Computed values

| compound | space group | theory | mean electron effective mass [electron masses] |
|---|---|---|---|
| orthorhombic Cu2MgS2Se2Si | Fmm2 | PBEsol+U | 0.20 |